Ga single atom on defective free-standing 1H-MoS2 monolayer with a seven-atom vacancy (1 Mo + its 6 S neighbours), at the site where it adsorbs
functional: r2SCAN+rVV10
remark: this method missed its lab check
atom–sheet distance, measured from the sheet's mid-plane: 0.00 angstrom

gaseous Si(NMe2)2(OH)2
functional: PBE0-D3(BJ)
permanent dipole moment: 0.34 D
orbital energy of the HOMO: -6.15 eV
computed frontier orbital energy gap: 5.83 eV
zero-point vibrational energy: 512.3 kJ/mol
standard molar entropy at 298 K: 466 J/(mol K)
harmonic frequency of the mode with the highest IR intensity: 2986 cm⁻¹

gaseous AgMe, name: methylsilver
functional: ωB97M-V without VV10//ωB97X-D3(BJ)
total dipole moment: 2.61 D

In–N bond scission in In(OH)2(H2O)-NH2, a molecular model of InN, via acidic hydrolysis with H3O⁺ in water, explicit solvation by 3 extra waters, 1 molar etchant, hydrolytic mechanism
functional: ωB97M-V/SMD//B3LYP-D4
remark: this method missed its lab check; includes the metal's uptake of water; the metal may hold too few waters
electronic energy change on forming the reactant complex from the isolated reactants: -118.7 kJ/mol
electronic energy of the In–N bond-breaking TS with respect to the isolated reactants: -69.5 kJ/mol
E_el(product complex) − E_el(separated reactants): -107.7 kJ/mol

Pd(acac)2 adsorbed on α-Al2O3(0001), hydroxylated to 15.3 bridging OH per nm², coverage 0.73 × 10¹⁴ cm⁻², molecular state
functional: r2SCAN+rVV10
net charge of the adsorbed species by Bader partitioning: 0.01 e
VL shift upon adsorption: 0.18 eV

EtCOOH adsorbed on Ru(0001), with a quarter layer of O in hcp hollows (2×2), coverage 0.99 per nm², intact
functional: r2SCAN+rVV10
net charge of the adsorbed species by Bader partitioning: 0.04 e
change in surface work function due to the adsorbate: -0.92 eV

hexagonal lanthanum sesquioxide (P-3m1), H–vacancy defect pair (H_i–Vac_O), charge -2, spin 3/2, on the O site with 4 La at a mean 2.39 Å, about C3v symmetry, nucleus: O with 4 La at 2.31 to 2.46 Å, 2.41 Å from the atom with the most spin, mean of 3 alike
functional: PBEsol on HSE06 geometries
remark: the ground state is unsure; the sign means little, as η is near 1
C_Q(¹⁷O): 1.06 MHz

NiCl2(10-14), reaction Ni* + 2 Cl* + PF3(g) → Ni vacancy + NiCl2(PF3)(g) at a top Ni atom (originally bonded to 5 Cl), 1.44 nm² supercell
functional: r2SCAN+rVV10
remark: not checked against measurements; another spin state is close in energy
energy change of the overall reaction per etched atom: 2.61 eV

Lu-substituted polar orthorhombic Hf0.5Zr0.5O2 with Lu on 12.5% of cation sites and 3.12% of the O sites vacant to compensate it, at zero stress, one Hf14Zr14Lu4O62 SQS realization, spatially uniform switching, roles of polar and spacer layers exchanged
functional: DFT (PBEsol)
remark: the same calculation in r2SCAN+rVV10 missed its lab check; real films switch at far lower fields
intrinsic coercive field from the maximum slope of the switching path, forward: 6.2 MV/cm
intrinsic switching field from the maximum slope of the energy path, backward: 2.8 MV/cm

isolated Ag⁰–Ba⁰ atom pair, lowest-lying state found, central collision (b = 0), energy in the centre-of-mass frame
functional: scalar-relativistic MP2
remark: not checked against measurements; less sure, as one determinant describes the pair poorly
distance of closest approach at 10 eV: 1.784 angstrom
distance of closest approach at 30 eV: 1.519 angstrom

gas-phase electron-impact dissociative ionization e + WOF4 → WF4⁺ + O + 2e
functional: B2GP-PLYP-D3(BJ)//ωB97X-D3(BJ)
remark: not checked against measurements
0 K thermochemical threshold energy: 16.29 eV

AlN(0001) slab with a mixed top termination of 75% Al–NH2 and 25% Al–NH3, Al atom (bonded to O and 2 C, and to N of the surface) of intact adsorbed AlMe2(OiPr), θ = 1.00 nm⁻²
functional: PBEsol ΔSCF on r2SCAN+rVV10 geometries
remark: its lab check passed, but had no case like this; the slab has an unscreened polarization field; the slab's own field lowers the top's lines by roughly 0.55 eV against the substrate's
ΔBE(Al 2p3/2) vs. the substrate peak: -0.65 eV